Calculated properties

| crystal | symmetry | system | theory | remark | result |
|---|---|---|---|---|---|
| TiCoGe (titanium cobalt germanide) | P-62m | pressure: 5 GPa | MS1 | - | density of states within about 0.2 eV of the Fermi level 0.478 states/eV per atom; spin polarisation near the Fermi level 6.25 %; largest spin moment on one atom 0.908 μB |
| C7H5BrO2 | P21 | - | LDA | doubtful | hole mass (harmonic mean over directions) 3.148 m_e |
| intermetallic BaLa2Pt | R-3m | - | GGA-PBEsol | - | volume 39 Å³ per atom |
| lithium hexafluorostannate | R3 | - | HSE | - | volume 12 Å³ per atom |